First-principles data

Q: What does r2SCAN on HSE06 geometries give for In on Ga's site next to interstitial F in wurtzite GaN (P63mc) (charge 0, spin 1/2, about C1 symmetry, nucleus: Ga with 4 N at 1.93 to 1.99 Å and 1 F at 2.01 Å, 1.99 Å from the atom with the most spin) (remark: this charge is never the stable one; the isotropic part lacks core polarization; in a test radical the isotropic part was over 25% off the all-electron value)?
A: The isotropic hf interaction constant a of ⁶⁹Ga is -56.4 MHz and the Ga-69 dipolar hyperfine constant A_dip (A∥ = A_iso + 2A_dip) is -1.82 MHz.

Q: What does HSE06 give for a Zn-on-Ga substitution adjacent to Li at an interstitial site in beta-Ga2O3 (charge +2, spin 1, on the Ga site with 4 O at a mean 1.84 Å, about Cs symmetry, nucleus: Ga with 4 O at 1.83 to 1.86 Å, 3.25 Å from the atom with the most spin) (remark: the isotropic part lacks core polarization)?
A: The isotropic hf interaction constant a of ⁶⁹Ga is -22.6 MHz and the Ga-69 dipolar hyperfine constant A_dip (A∥ = A_iso + 2A_dip) is 0.44 MHz.